{"compound": "EuTi(BO3)2", "space_group": "R-3", "method": "DFT-r2SCAN", "d_NN(B–O) [Å]": 1.37, "d_NN(Ti–O) [Å]": 1.98, "d_NN(Eu–O) [Å]": 2.50}
{"compound": "Rh2IrPd", "space_group": "R-3m", "method": "DFT-r2SCAN", "N(E_F) including spin-orbit coupling [per eV per atom]": 1.22}
{"compound": "LiBF4·H2O", "space_group": "Pnna", "method": "DFT-r2SCAN", "number of 1s electrons per hydrogen atom in filled states": 0.3, "H 1s-band center vs. VBM (occupied states) [eV]": -5.31, "number of 2p electrons per boron atom in filled states": 0.8, "B 2p-band center vs. VBM (occupied states) [eV]": -4.97, "number of 2p electrons per oxygen atom in filled states": 5.0, "O 2p-band center vs. VBM (occupied states) [eV]": -2.24}
{"compound": "KCu2H3P2O8F2", "space_group": "C2/m", "method": "DFT-r2SCAN", "average electron effective mass [m₀]": 39.00}
{"compound": "PaPd6Cu", "space_group": "P4/mmm", "method": "DFT-r2SCAN", "Pa 6d partial density of states at the Fermi level per eV per Pa atom": 0.37, "Pa 5f partial density of states at the Fermi level per eV per Pa atom": 0.24, "Pd 4d partial density of states at the Fermi level per eV per Pd atom": 0.097, "Cu 3d partial density of states at the Fermi level per eV per Cu atom": 0.24}
{"compound": "CsAgHgSe2", "space_group": "Cmme", "method": "r2SCAN+rVV10", "energy above the convex hull [meV per atom]": 33, "atomization energy per atom [eV atom⁻¹]": 2.65, "calculated density [g/cc]": 6.55, "spin-orbit-corrected formation energy per atom [eV atom⁻¹]": -0.636}
{"compound": "SrPd3In2", "space_group": "P63/mmc", "method": "DFT-r2SCAN", "real part of the dielectric constant at a wavelength of 633 nm": -4.0, "ε_2 at 633 nm": 6.5}
{"compound": "Cu3(TeO3)2Cl2", "space_group": "C2/m", "method": "r2SCAN+rVV10 shifted to the HSE06 gap", "lowest photon energy with direct absorption coefficient α_dir ≥ 1 μm⁻¹ [eV]": 3.49, "calculated offset of the absorption onset above the band gap [eV]": 0.30, "lowest photon energy with direct absorption coefficient α_dir ≥ 10 μm⁻¹ [eV]": 3.53, "α at 589 nm (direct transitions only) [per μm]": 0.00, "limiting efficiency of a 0.5-micrometre-thick solar cell based on the direct absorption spectrum [%]": 1.3}
{"compound": "Sr4PtN", "space_group": "C2/c", "method": "DFT-r2SCAN", "shear modulus [GPa]": 17.1, "Young's modulus E [GPa]": 44.1, "Poisson's ratio ν": 0.29, "calculated density [g/cc]": 5.13, "incompressibility K [GPa]": 33.5, "A^U": 0.74}
{"compound": "TlCe4S8", "space_group": "C2/m", "method": "r2SCAN+rVV10", "N(E_F) including spin-orbit coupling [per eV per atom]": 1.13}
{"compound": "Ba4BiTe3", "space_group": "Pm-3m", "method": "r2SCAN+rVV10", "average volume per atom [Å^3/atom]": 43.7}
{"compound": "Sr2Ti13O22", "space_group": "C2", "method": "r2SCAN+U", "effective mass of electrons along the crystallographic b axis [m₀]": 4.5, "electron effective mass along a direction 2° from [100] [m₀]": 8.4, "electron effective mass along a direction 2° from the reciprocal axis c* [m₀]": 26}